Simulation summary

crystal & symmetry & theory & DOS at E$_F$ [per eV per atom] \\
\hline
monoclinic Sc$_3$RhSi$_3$ & C2/m & r²SCAN & 0.48 \\
orthorhombic TiV$_2$As$_3$ & Pmc2$_1$ & r²SCAN & 0.26 \\
Th6Sb3AsP2 & C2/m & r2SCAN+rVV10 & 0.39 \\
orthorhombic Sc$_6$Cu$_2$Al & Immm & r²SCAN & 0.80 \\